Calculated properties

YScAu [Pnma] / r²SCAN / mean Bader charge (Y): 1.57 e / mean Bader charge (Sc): 1.44 e / mean Bader charge (Au): -3.01 e
YbLu2Po4 [P2/m] / r2SCAN+rVV10 / mean Bader charge (Yb): 1.41 e / mean Bader charge (Lu): 1.73 e / mean Bader charge (Po): -1.22 e
CuGa2Te3I [Cm] / r2SCAN+rVV10 / mean Bader charge (Cu): 0.24 e / mean Bader charge (Ga): 0.72 e / mean Bader charge (Te): -0.43 e / mean Bader charge (I): -0.38 e
ScTi2Ru [Immm] / r²SCAN / mean Bader charge (Sc): 1.40 e / mean Bader charge (Ti): 0.53 e / mean Bader charge (Ru): -2.45 e
Ti2RuCu [P4/mmm] / r²SCAN / mean Bader charge (Ti): 1.36 e / mean Bader charge (Ru): -1.57 e / mean Bader charge (Cu): -1.16 e
Ta5Cr4Mn [P4/mmm] / r²SCAN / mean Bader charge (Ta): 0.39 e / mean Bader charge (Cr): -0.30 e / mean Bader charge (Mn): -0.75 e
AgZn2PuO6 [P1] / r2SCAN+U / mean Bader charge (Ag): 1.00 e / mean Bader charge (Zn): 1.35 e / mean Bader charge (Pu): 2.69 e / mean Bader charge (O): -1.07 e
La2NiPd3Ge4 [P-4m2] / r²SCAN / mean Bader charge (La): 1.61 e / mean Bader charge (Ni): -0.28 e / mean Bader charge (Pd): -0.80 e / mean Bader charge (Ge): -0.13 e
C10H15Cl2N3Zn [P-1] / r2SCAN+rVV10 / mean Bader charge (N): -1.25 e / mean Bader charge (H): 0.06 e / mean Bader charge (Zn): 1.21 e / mean Bader charge (C): 0.30 e / mean Bader charge (Cl): -0.70 e
Y6Si2SbSe3 [C2/m] / r2SCAN+rVV10 / mean Bader charge (Y): 1.75 e / mean Bader charge (Si): -2.12 e / mean Bader charge (Sb): -1.76 e / mean Bader charge (Se): -1.49 e
PdAu3 [Pmmn] / r²SCAN / mean Bader charge (Pd): 0.10 e / mean Bader charge (Au): -0.03 e
Ca6MgAg [I4/mmm] / r²SCAN / mean Bader charge (Ca): 0.66 e / mean Bader charge (Mg): -1.91 e / mean Bader charge (Ag): -2.07 e
Au8GaSb2 [C2/m] / r²SCAN / mean Bader charge (Au): -0.26 e / mean Bader charge (Ga): 0.74 e / mean Bader charge (Sb): 0.66 e
Ba2PdPt3Ge4 [P-4m2] / r²SCAN / mean Bader charge (Ba): 1.29 e / mean Bader charge (Pd): -0.46 e / mean Bader charge (Pt): -1.03 e / mean Bader charge (Ge): 0.24 e
Cu2Ga [Pnma] / r²SCAN / mean Bader charge (Cu): -0.09 e / mean Bader charge (Ga): 0.18 e
Sc3Nb3Ru10B4 [Amm2] / r²SCAN / mean Bader charge (Sc): 1.61 e / mean Bader charge (Nb): 1.24 e / mean Bader charge (Ru): -0.73 e / mean Bader charge (B): -0.31 e
Sc3Sb2Te [P63/mmc] / r2SCAN+rVV10 / mean Bader charge (Sc): 1.57 e / mean Bader charge (Sb): -1.67 e / mean Bader charge (Te): -1.35 e
Ni3Cu4Zn [C2/m] / r²SCAN / mean Bader charge (Ni): -0.10 e / mean Bader charge (Cu): 0.01 e / mean Bader charge (Zn): 0.27 e
MnCoB2 [Pmn21] / r²SCAN / mean Bader charge (Mn): 0.75 e / mean Bader charge (Co): 0.22 e / mean Bader charge (B): -0.48 e
LaIrSn2 [Immm] / r²SCAN / mean Bader charge (La): 1.52 e / mean Bader charge (Ir): -1.50 e / mean Bader charge (Sn): -0.01 e
CrMoSe2S2 [P-6m2] / r2SCAN+rVV10 / mean Bader charge (Cr): 1.11 e / mean Bader charge (Mo): 1.33 e / mean Bader charge (Se): -0.55 e / mean Bader charge (S): -0.67 e
PbS3O10 [Pbcn] / r²SCAN / mean Bader charge (Pb): 1.69 e / mean Bader charge (S): 3.96 e / mean Bader charge (O): -1.36 e
FeIrS4 [P21/c] / r²SCAN / mean Bader charge (Fe): 0.82 e / mean Bader charge (Ir): 0.59 e / mean Bader charge (S): -0.35 e
Cr2B3 [Cmcm] / r²SCAN / mean Bader charge (Cr): 0.99 e / mean Bader charge (B): -0.66 e